Simulation summary

Ag$_2$ClF$_2$ (Fddd, No. 70), (001) slab, 9.5-Å-thick slab
functional: MS-PBEl
density of states within about 0.2 eV of the Fermi level: 0.594 states/eV per atom

BiNaO$_6$Ti$_2$ (R3, No. 146), neutral vacant sodium site (VNa), supercell of 40 atoms
functional: r²SCAN
mean outward shift of the defect site's first shell of neighbours: 0.071 Å
largest shift of a host atom: 0.148 Å

Co$_2$Mg$_3$Rh$_2$Ti (P$\bar{4}$m2, No. 115)
functional: r²SCAN
volume: 13.9 Å³/atom

IrO$_4$Ta (C2/m, No. 12), (100) slab, 17.8-Å-thick slab
functional: sX-LDA
calculated smallest direct gap: 2.455 eV